PET-MAD-S 1.6 (machine-learned potential) run on Hg4S2SeTe in P-4m2 finished: bulk modulus B = 48 GPa
hybrid DFT (HSE06) run on V6RhGa in Pm-3 finished: bulk modulus B = 220 GPa
DFT (PBEsol) run on Au3TaTe4 in P-43m finished: bulk modulus B = 30 GPa
DFT (PBEsol) run on W2SnP in P4mm finished: bulk modulus B = 176 GPa